Calculated properties

SiGe (space group Ama2), ε_[010] = -2%, uniaxial
functional: DFT (PBE)
calculated smallest direct gap: 0.257 eV

defect chalcopyrite CdGa2Se4 (space group I-4)
functional: MACE-MPA-0 (machine-learned potential)
shear modulus (Hill average): 17.84 GPa
Young's modulus (Hill average): 45.14 GPa
elastic constant C11: 45.34 GPa
elastic constant C12: 21.16 GPa
elastic constant C13: 27.01 GPa
elastic constant C33: 48.70 GPa

Ni4SiGe3 (space group Pm), ε_[010] = +2%, uniaxial
functional: PET-OMAD-S (machine-learned potential)
volume: 12.8 Å³/atom

scandium gallium aluminum nitride (ScGaAlN3) (space group I4mm), ε_[110] = +1.5%, uniaxial
functional: MACE-MPA-0 (machine-learned potential)
volume: 10.2 Å³/atom